According to RPBE, a Pt monomer at a close-packed step on Nb(110) (remark: the same calculation in r2SCAN+rVV10 missed its lab check on metal adatoms; the slab's magnetism may be an artefact) has an adsorption energy at the step's foot, from the free atom (negative if bound) of -6.461 eV.
At the RPBE level, a Sn monomer at a close-packed step on Cu(100) (remark: the same calculation in r2SCAN+rVV10 missed its lab check on metal adatoms) shows an adsorption energy at the step's foot, from the free atom (negative if bound) of -3.453 eV.
According to RPBE, a single Ta adatom at a square-microfacet (A-type) step on the Hf(0001) surface (remark: the same calculation in r2SCAN+rVV10 missed its lab check on metal adatoms; functionals disagree on its spin; the slab's magnetism may be an artefact) has an adsorption energy at the step's foot, from the free atom (negative if bound) of -6.221 eV.
According to GGA-PBEsol, a single Ru adatom at the triangular-microfacet B-type step edge of Ru(0001), Ni-substituted at every third edge site (remark: the same calculation in r2SCAN+rVV10 missed its lab check on metal adatoms; functionals disagree on its spin; the added element's arrangement is assumed) has an adsorption energy at the step's foot, from the free atom (negative if bound) of -6.816 eV.
According to GGA-PBEsol, a lone Pd adatom at a B-type step edge on the Pd(111) surface (remark: the same calculation in r2SCAN+rVV10 missed its lab check on metal adatoms; the program warned about an electronic state) has an adsorption energy at the step's foot, from the free atom (negative if bound) of -4.036 eV.
At the GGA-PBEsol level, a single Bi adatom at an A step (with a square microfacet) of Ti(0001) (remark: the same calculation in r2SCAN+rVV10 missed its lab check on metal adatoms) shows an adsorption energy at the step's foot, from the free atom (negative if bound) of -5.036 eV.
At the r²SCAN+rVV10 level, isolated Pt(ads) at step B (triangular microfacet) of Co(0001) (remark: this method missed its lab check on metal adatoms; the adatom is metastable, as it's lower once it enters or rearranges the surface) shows an adsorption energy at the step's foot, from the free atom (negative if bound) of -6.396 eV.